First-principles data

Q: What does HSEsol give for YNb2Al4 (space group #139)?
A: The elastic constant C33 is 250.3 GPa, the elastic constant C44 is 89.14 GPa, the Poisson's ratio (Hill average) is 0.211, the longitudinal speed of sound in a polycrystal is 7.033 km/s, the transverse speed of sound in a polycrystal is 4.254 km/s and the elastic Debye temperature is 532.8 K.

Task: estimate the r2SCAN meta-GGA result for Tl2Se (thallous selenide) (space group #164).
Answer: elastic constant C33 15.37 GPa, elastic constant C44 14.51 GPa, Poisson's ratio (Hill average) 0.291, longitudinal speed of sound in a polycrystal 1.881 km/s, transverse speed of sound in a polycrystal 1.021 km/s and elastic Debye temperature 105.5 K

Task: estimate the HSE06 hybrid DFT result for Ti2MnRh2AuGa2 (space group #115).
Answer: elastic constant C33 253.7 GPa, elastic constant C44 112.0 GPa, Poisson's ratio (Hill average) 0.333, longitudinal speed of sound in a polycrystal 5.412 km/s, transverse speed of sound in a polycrystal 2.707 km/s and elastic Debye temperature 374.0 K

Task: estimate the DFT (PBEsol) result for Au3Pd (space group #139) (on the lattice of Au3Cu).
Answer: elastic constant C33 262.3 GPa, elastic constant C44 65.57 GPa, Poisson's ratio (Hill average) 0.405, longitudinal speed of sound in a polycrystal 3.945 km/s, transverse speed of sound in a polycrystal 1.579 km/s and elastic Debye temperature 212.5 K

Task: estimate the r2SCAN meta-GGA result for KTlZn2P2 (space group #164) (on the lattice of RbTlZn2P2).
Answer: elastic constant C33 48.36 GPa, elastic constant C44 15.50 GPa, Poisson's ratio (Hill average) 0.224, longitudinal speed of sound in a polycrystal 3.901 km/s, transverse speed of sound in a polycrystal 2.326 km/s and elastic Debye temperature 262.9 K

Task: estimate the HSE06 hybrid DFT result for TaCo2Al5 (space group #139) (at 6 GPa).
Answer: elastic constant C33 317.0 GPa, elastic constant C44 137.3 GPa, Poisson's ratio (Hill average) 0.210, longitudinal speed of sound in a polycrystal 7.255 km/s, transverse speed of sound in a polycrystal 4.397 km/s and elastic Debye temperature 615.8 K

In experiments on Ta0.20W0.80 (alloy, A2 (bcc), Im-3m), the Debye temperature is 354 K (calorimetric, low-temperature limit).
Q: What does DFT (PBEsol) give for TaW4 (space group #87)?
A: The elastic constant C33 is 508.1 GPa, the elastic constant C44 is 129.1 GPa, the Poisson's ratio (Hill average) is 0.299, the longitudinal speed of sound in a polycrystal is 5.048 km/s, the transverse speed of sound in a polycrystal is 2.702 km/s and the elastic Debye temperature is 356.5 K.

Q: What does r2SCAN meta-GGA give for Mg4PdAg2 (space group #166)?
A: The elastic constant C33 is 99.01 GPa, the elastic constant C44 is 28.82 GPa, the Poisson's ratio (Hill average) is 0.302, the longitudinal speed of sound in a polycrystal is 4.435 km/s, the transverse speed of sound in a polycrystal is 2.361 km/s and the elastic Debye temperature is 293.8 K.